Simulation summary

PtAl2 (Fm-3m, cubic), fluorite-type structure, in compression along [110], other stresses relaxed; r2SCAN (remark: not checked against measurements; approximate; only a few wavevectors were tested); soft-phonon-limited theoretical strength (true stress): 3.72 GPa; compressive engineering strain at first instability: 5.3 %
TiAl (P4/mmm, tetragonal), L10 structure, in biaxial tension in (001), equal strains in the plane, free along its normal; r2SCAN (remark: not checked against measurements; run without spin, though a magnetic state lies lower at the highest stress; approximate; only a few wavevectors were tested); soft-phonon-limited theoretical strength (true stress): 8.35 GPa; biaxial engineering strain at first instability: 6.7 %
NbAl3 (I4/mmm, tetragonal), D022 structure, under a constant hydrostatic pressure of 4 GPa, in tension along [001], other stresses relaxed, stress and strain counted from the hydrostatic state; r2SCAN (remark: not checked against measurements; approximate; only a few wavevectors were tested); soft-phonon-limited theoretical strength (true stress): 33.5 GPa; engineering strain at which the crystal first becomes unstable in tension: 17.1 %
TiO2 (I41/amd, tetragonal), anatase structure, in shear on (010) along [100], other stresses relaxed; r2SCAN (remark: not checked against measurements; approximate; only a few wavevectors were tested); ideal strength (true stress, limited by elastic instability): 9.89 GPa; engineering shear strain γ at first instability: 15.1 %